First-principles data

Formula	Symmetry	Functional	Calculated onset above band gap [eV]	Onset of direct absorption at 10 per μm [eV]	Direct absorption at 589 nm [per μm]	Efficiency of an ideal solar cell 0.5 μm thick by direct absorption [%]
KHg2AlSe4	I222	r²SCAN+rVV10 shifted to the HSE06 gap	0.52	3.18	0.00	11.3
Ba2PtUS6	I4/m, tetragonal	r²SCAN+rVV10 shifted to the HSE06 gap	0.23	2.32	1.4	20.5